At the r2SCAN level, the Pt2SrZr (110) surface (P4/mmm) (12.0 Å film) shows a mean distance to the nearest neighbour of 2.847 Å, a distance between the film's outermost nuclei of 10.48 Å and a shortest distance between two atoms of 2.688 Å. At the r2SCAN level, the Co2CuSn4 (10-11) surface (R-3m) (3.5 Å film) shows a mean distance to the nearest neighbour of 2.489 Å, a distance between the film's outermost nuclei of 2.020 Å and a shortest distance between two atoms of 2.457 Å. According to r2SCAN, the GaHfPdRu (100) surface (I-4m2) (10.5 Å film) has a mean distance to the nearest neighbour of 2.678 Å, a distance between the film's outermost nuclei of 8.616 Å and a shortest distance between two atoms of 2.618 Å. According to PBEsol, a (100) film of CaY2Zn2 (about 12 Å thick (on the ordered crystal's own axes), with Sc for the outermost Y) has a mean distance to the nearest neighbour of 2.846 Å, a height between the outermost atoms of 9.832 Å and a distance from a replaced site to the nearest atom of the rest of the film of 2.667 Å. At the r2SCAN level, the GeTaY (100) surface (P4/nmm) (4.0 Å film) shows a mean distance to the nearest neighbour of 2.728 Å, a distance between the film's outermost nuclei of 2.064 Å and a shortest distance between two atoms of 2.681 Å. At the PBEsol level, the Co2La6Ni (10-10) surface (P-31m) (11.9 Å film) shows a mean distance to the nearest neighbour of 2.613 Å, a distance between the film's outermost nuclei of 9.775 Å and a shortest distance between two atoms of 2.487 Å. At the r2SCAN level, the (110) surface of Zr3RhN (Cmcm) (12.5 Å film) shows a mean distance to the nearest neighbour of 2.312 Å, a distance between the film's outermost nuclei of 11.52 Å and a shortest distance between two atoms of 2.073 Å. According to HSE06+D3, a sheet of InGa5Te3Se3 (Cm) (1 layer) has a mean distance to the nearest neighbour of 2.520 Å, a height between the outermost atoms of 5.524 Å, a lattice constant a of 3.961 Å and a lattice constant b of 23.39 Å. According to PBEsol, the CoNi3Pd4 (11-20) surface (P3m1) (5.3 Å film) has a mean distance to the nearest neighbour of 2.438 Å, a distance between the film's outermost nuclei of 4.132 Å and a shortest distance between two atoms of 2.287 Å. At the PBEsol level, a two-dimensional structure of GeS3Sn2 shows a mean distance to the nearest neighbour of 2.482 Å, a height between the outermost atoms of 2.949 Å, a lattice constant a of 5.679 Å, a lattice constant b of 8.877 Å, a mean distance from Ge to its 3 nearest neighbours of 2.469 Å and a mean distance from Sn to its 3 nearest neighbours of 2.680 Å. According to r2SCAN, the NiPt8 (001) surface (I4/mmm) (3.9 Å film) has a mean distance to the nearest neighbour of 2.633 Å, a distance between the film's outermost nuclei of 1.952 Å and a shortest distance between two atoms of 2.587 Å. At the r2SCAN level, the Nb4Pt (100) surface (Fmmm) (6.9 Å film) shows a mean distance to the nearest neighbour of 2.705 Å, a distance between the film's outermost nuclei of 5.326 Å and a shortest distance between two atoms of 2.665 Å. At the r2SCAN level, the HfPdSi (001) surface (Pnma) (7.5 Å film) shows a mean distance to the nearest neighbour of 2.554 Å, a distance between the film's outermost nuclei of 6.100 Å and a shortest distance between two atoms of 2.459 Å. According to r2SCAN, the (100) surface of NaCuZrTe3 (Pnma) (22.1 Å film) has a mean distance to the nearest neighbour of 2.801 Å, a distance between the film's outermost nuclei of 20.00 Å and a shortest distance between two atoms of 2.601 Å. According to r2SCAN, the GeMoRu (11-20) surface (P-6m2) (10.5 Å film) has a mean distance to the nearest neighbour of 2.525 Å, a distance between the film's outermost nuclei of 8.961 Å and a shortest distance between two atoms of 2.412 Å. At the r2SCAN level, the (010) surface of ScPdP (Pnma) (7.6 Å film) shows a mean distance to the nearest neighbour of 2.478 Å, a distance between the film's outermost nuclei of 5.838 Å and a shortest distance between two atoms of 2.346 Å. According to r2SCAN, the (010) surface of Y3Ag2Si4 (C2/m) (6.3 Å film) has a mean distance to the nearest neighbour of 2.578 Å, a distance between the film's outermost nuclei of 4.318 Å and a shortest distance between two atoms of 2.296 Å. At the PBEsol level, a (10-10) film of MgZrAl (about 14 Å thick (on the ordered crystal's own axes), with Ga for the outermost Al) shows a mean distance to the nearest neighbour of 2.818 Å, a height between the outermost atoms of 11.75 Å and a distance from a replaced site to the nearest atom of the rest of the film of 2.742 Å. According to HSE06, the F6Li2Sn (001) surface (P42/mnm) (9.2 Å film) has a mean distance to the nearest neighbour of 1.940 Å, a distance between the film's outermost nuclei of 7.467 Å and a shortest distance between two atoms of 1.858 Å. At the r2SCAN level, the NiPd2Sn4 (10-11) surface (R-3m) (10.8 Å film) shows a mean distance to the nearest neighbour of 2.631 Å, a distance between the film's outermost nuclei of 9.235 Å and a shortest distance between two atoms of 2.537 Å. According to HSE06, the AsGa2P (010) surface (P21/m) (5.9 Å film) has a mean distance to the nearest neighbour of 2.343 Å, a distance between the film's outermost nuclei of 4.438 Å and a shortest distance between two atoms of 2.285 Å. At the r2SCAN level, the (10-10) surface of Zr3PtPd2Zn3 (P-62m) (18.5 Å film) shows a mean distance to the nearest neighbour of 2.662 Å, a distance between the film's outermost nuclei of 16.79 Å and a shortest distance between two atoms of 2.590 Å. According to PBEsol, the Co4NiPt3 (010) surface (Immm) (9.3 Å film) has a mean distance to the nearest neighbour of 2.492 Å, a distance between the film's outermost nuclei of 7.535 Å and a shortest distance between two atoms of 2.405 Å. According to HSE06, the NNbO3Zr (100) surface (P21) (5.0 Å film) has a mean distance to the nearest neighbour of 1.945 Å, a distance between the film's outermost nuclei of 4.248 Å and a shortest distance between two atoms of 1.835 Å. According to r2SCAN, the MnPt2Zn8 (001) surface (Immm) (10.5 Å film) (remark: not the ground state) has a mean distance to the nearest neighbour of 2.585 Å, a distance between the film's outermost nuclei of 9.309 Å and a shortest distance between two atoms of 2.493 Å. At the PBEsol level, a (100)-oriented film of Pd4Si4Sr (about 8 Å thick (on the ordered crystal's own axes), with Cu for the outermost Pd) shows a mean distance to the nearest neighbour of 2.452 Å, a height between the outermost atoms of 7.074 Å and a distance from a replaced site to the nearest atom of the rest of the film of 2.306 Å. At the rev-vdW-DF2 level, a two-dimensional structure of As5P (Aem2) (1 layer) shows a mean distance to the nearest neighbour of 2.440 Å, a height between the outermost atoms of 2.553 Å, a lattice constant a of 3.654 Å and a lattice constant b of 13.64 Å. At the r2SCAN level, the Cu2Pd2Sn (001) surface (C2/m) (13.6 Å film) shows a mean distance to the nearest neighbour of 2.591 Å, a distance between the film's outermost nuclei of 12.12 Å and a shortest distance between two atoms of 2.539 Å. At the PBEsol level, the (100) surface of VCo4Ga3 (I4/mmm) (8.0 Å film) shows a mean distance to the nearest neighbour of 2.369 Å, a distance between the film's outermost nuclei of 6.561 Å and a shortest distance between two atoms of 2.275 Å. At the r2SCAN level, the TiNiSi-type GeMnNi (010) surface (3.6 Å film) shows a mean distance to the nearest neighbour of 2.379 Å, a distance between the film's outermost nuclei of 2.532 Å and a shortest distance between two atoms of 2.325 Å. At the PBEsol level, a (100) film of HfZrZn4 (about 8 Å thick ({11-20} on the underlying hexagonal axes), with Hg for the outermost Zn) shows a mean distance to the nearest neighbour of 2.673 Å, a height between the outermost atoms of 7.511 Å and a distance from a replaced site to the nearest atom of the rest of the film of 2.885 Å. According to r2SCAN, the Bi2PdY6 (10-10) surface (P-62m) (21.7 Å film) has a mean distance to the nearest neighbour of 3.074 Å, a distance between the film's outermost nuclei of 20.09 Å and a shortest distance between two atoms of 2.826 Å.